Q: What does PET-OMAD-S (machine-learned potential) give for the (001) facet of SrCuS2 (strontium copper sulfide) in Cmcm, no. 63 (slab thickness = 9.0 Å)?
A: The surface energy γ is 0.60 J/m2.

Q: What does SevenNet-l3i5 (machine-learned potential) give for the (10-10) surface of UHg2 in P6/mmm (8.8 Å film)?
A: The surface energy γ is 0.86 J/m2.

Task: estimate the HSE06 result for a Cd substitutional on In in Ag3In intermetallic in C2/m, no. 12 (1/8 substitution).
Answer: energy of substitution -0.02 eV

Q: What does r2SCAN give for NiBiAsO5 in P-1, no. 2?
A: The largest on-site spin moment is 1.698 Bohr magnetons.

Task: estimate the r2SCAN result for the tetragonal zircon bismuth vanadate (100) surface in I41/amd, no. 141 (slab thickness = 7.3 Å).
Answer: surface energy γ 0.35 J/m2

Task: estimate the r2SCAN result for SbAlTe3 in P-1.
Answer: cell parameter a 4.081 Å, lattice parameter b 8.264 Å, unit-cell parameter c 11.02 Å, mass density 4.760 g/cm^3, average nearest-neighbor distance ⟨dNN⟩ 2.731 Å and minimum distance between any two atoms 2.544 Å

Task: estimate the PBEsol result for the (110) surface of Pd2AgGa in P4/mmm (8.2 Å film).
Answer: work function Φ 4.71 eV

Q: What does HSE06 give for the (010) surface of SmSeO3Cl in Pnma (3.6 Å film)?
A: The net magnetization is 0.83 Bohr magnetons per atom.